Calculations on vacancy-assisted tungsten migration in NbN (niobium mononitride) [P-6m2] (substitutional on the Nb site, paired with V_Nb) with PBEsol on r²SCAN geometries (remark: not checked against measurements) yield an impurity–vacancy binding energy (positive if attractive) of 0.12 eV.
With rev-vdW-DF2, we obtain for AlCl* dissociation to Al* and Cl* on the Rh(111) surface a r(Al···Cl) of the scissile bond in the transition structure of 2.71 Å, a rigid-slab imaginary frequency at the first-order saddle point, given as a positive number of 74 cm⁻¹, a net QTAIM charge on the adsorbate in the transition state of 0.76 e and an E_ZPE(TS) − E_ZPE(IS) of -0.02 eV.